Simulation summary

| Compound | System | Theory | Remark | Average per-bond F–Au ICOHP of introduced fluorine (coordinated by 2 Au, at least one exceeding its height by more than 0.6 Å) [eV] | Mean ICOBI bond order of F–Au bonds for an added F atom bound to 2 Au with at least one of them over 0.6 Å higher than itself |
|---|---|---|---|---|---|
| F-adsorbed Au(100) (θ = 23.8 F/nm², initially adsorbate-free surface) | 1.34 nm² cell | r²SCAN+rVV10 | a rebuilt layer, which a real surface needn't reach; from a provisional projection | -1.92 | 0.24 |